## zinc-blende BN, N<sub>B</sub>, charge +1, spin 1/2, about C3v symmetry, nucleus: B with 4 N at 1.54 to 1.57 Å, 4.22 Å from the atom with the most spin, mean of 3 alike
DD-PBE0 on HSE06 geometries results
isotropic ¹¹B hyperfine coupling a: 5.64 MHz
axial ¹¹B hyperfine coupling b (A∥ = a + 2b): 0.91 MHz
quadrupole coupling eQVzz/h of ¹¹B: 0.57 MHz
net spin on the atom (in its Voronoi cell): 0.006 electrons